Simulation summary

- atomic H adsorbed on InP(100)-(2×2), ending in P dimers with one H each, coverage of 0.72 nm⁻²: rev-vdW-DF2//r2SCAN+rVV10 (remark: not checked against measurements; a self-trapped state could be lower; the gap nearly closes, so it's sensitive to the cell and method) adsorption energy (negative if bound) -1.93 eV, adsorption energy using one-half the total energy of free H2 as the zero 0.50 eV
- cyclo[C(CHCH3)CHCHCHCH] adsorbed on Ir(111) precovered with 5.8 O per nm², slab cell with a surface area of 1.03 nm²: r2SCAN+rVV10//rev-vdW-DF2 (remark: the same calculation in rev-vdW-DF2 missed its lab check on clean surfaces) adsorption energy E_ads (negative = bound) -3.76 eV, ΔE_ads relative to the clean surface (positive = weaker adsorption) 0.50 eV
- HF adsorbed on Si(111), with one F on each top Si atom, coverage 0.87 per nm², intact: ωB97M-V//r2SCAN+rVV10 (remark: not checked against measurements; an idealized termination) adsorption energy (negative if bound) -0.14 eV
- HCl on Si0.5Ge0.5(100) where every dimer has OH on its Si atom and H on its Ge atom, these alternating sides along the row, coverage 0.82 × 10¹⁴ cm⁻², molecular state: ωB97M-V//r2SCAN+rVV10 (remark: not checked against measurements; one random arrangement of the alloy) adsorption energy (negative if bound) -0.44 eV
- AlH(CH3)F on Al-terminated RuAl(100): optB88-vdW//rev-vdW-DF2 (remark: the same calculation in rev-vdW-DF2 missed its lab check) adsorption energy E_ads (negative = bound) -2.37 eV, formation energy (reference phases: Al(s), CH4(g), HF(g), H2(g)) -2.89 eV
- SF6 adsorption complex on hydroxylated m-HfO2(-111) (2.3 terminal OH/nm², 2.3 bridging OH/nm², 2.3 H2O/nm²), coverage 0.76 × 10¹⁴ cm⁻², molecular state: RPBE-D3//r2SCAN+rVV10 (remark: not checked against measurements) adsorption energy (negative if bound) -0.22 eV
- Ru(0001) with adsorbed Ru(CO)4: r2SCAN+rVV10//rev-vdW-DF2 (remark: the same calculation in rev-vdW-DF2 missed its lab check; some starts fell apart, so it may be short-lived) adsorption energy E_ads (negative = bound) -4.85 eV, formation energy (reference phases: Ru(s), CH4(g), H2O(g), H2(g)) 5.38 eV
- Co(CO)3(NO) adsorbed on the α-cristobalite SiO2 (101) surface with 2.4 OSiMe3 nm⁻² and 2.4 OH nm⁻², coverage 0.61 × 10¹⁴ cm⁻², molecular state: rev-vdW-DF2//r2SCAN+rVV10 (remark: not checked against measurements; one of several forms of this termination) adsorption energy (negative if bound) -0.41 eV
- N2 adsorbed at the a-Al2O3 surface with an F density of 7.2 per nm², coverage 0.90 × 10¹⁴ cm⁻², molecular state: r2SCAN+rVV10 (remark: not checked against measurements; one small patch, and a learned potential made the glass; the surface is metastable, as it has a lower form) adsorption energy (negative if bound) -0.40 eV
- InMe3 adsorbed on a free monolayer of WS2, coverage 0.72 × 10¹⁴ cm⁻², molecular state: rev-vdW-DF2//r2SCAN+rVV10 (remark: not checked against measurements) adsorption energy (negative if bound) -0.51 eV
- NH2 on Mo(110) precovered with 0.5 ML O in threefold hollow sites, (2×1) cell, coverage 0.89 × 10¹⁴ cm⁻², molecular state: RPA@PBEsol//r2SCAN+rVV10 (remark: not checked against measurements) adsorption energy (negative if bound) -3.32 eV
- InMe3 adsorbed on bare α-MoO3(010), coverage 0.77 × 10¹⁴ cm⁻², molecular state: RPBE-D3//r2SCAN+rVV10 (remark: not checked against measurements; the gap nearly closes, so it's sensitive to the cell and method; at best metastable, as a reacted form is lower in r2SCAN+rVV10) adsorption energy (negative if bound) -0.46 eV
- GaEt3 adsorbed on AlN(0001), with NH2 on three in four of the top Al atoms and NH3 on the rest, coverage 1.00 × 10¹⁴ cm⁻², molecular state: r2SCAN+rVV10 (remark: not checked against measurements; the slab has an unscreened polarization field) adsorption energy (negative if bound) -0.92 eV
- SiH3(NEt2) adsorbed on bare cubic TaN(100), distorted, coverage 0.65 × 10¹⁴ cm⁻², molecular state: r2SCAN+rVV10 (remark: this method missed its lab check; the thin slab distorts; the surface is metastable, as it has a lower form; at best metastable, as a reacted form is lower in r2SCAN+rVV10) adsorption energy (negative if bound) -2.34 eV
- B2H6 adsorbed on fluorinated monoclinic ZrO2(-111), with 18.0 F per nm², coverage 0.75 per nm², intact: RPBE-D3//r2SCAN+rVV10 (remark: not checked against measurements; the surface is metastable, as it has a lower form) adsorption energy (negative if bound) -0.23 eV
- SiCl4 adsorbed on the hydroxylated (10-10) surface of wurtzite ZnO carrying 3.0 terminal OH, 3.0 bridging OH and 3.0 H2O per nm², coverage 0.75 × 10¹⁴ cm⁻², molecular state: RPBE-D3//r2SCAN+rVV10 (remark: not checked against measurements; partly dissociated, with a bond stretched by over 18%; at best metastable, as a reacted form is lower in r2SCAN+rVV10; a bond of the surface opens) adsorption energy (negative if bound) -0.18 eV